DFT results

| compound | case | functional | remark | length of the O–H bond [Å] | smallest bonded O–Al distance [Å] | O-Al bond length (max) [Å] | surface–adsorbate O–Mg bond length [Å] | shortest H···acceptor distance for H-bonds donated to O [Å] |
|---|---|---|---|---|---|---|---|---|
| α-Al₂O₃ (0001) (hydroxylated, bridging OH: 15.3 nm⁻²) | surface O atom (bonded to H and 2 Al, and to Mg of the adsorbate; donating 2 H bonds to O; 0.1 Å above the adsorbate-free surface's top heavy atom; one of 2 alike) beside intact adsorbed MgCp2, coverage 0.73 per nm² | r²SCAN+rVV10 | partly dissociated, with a bond stretched by over 18% | 0.98 | 1.88 | 2.02 | 2.09 | 1.94 |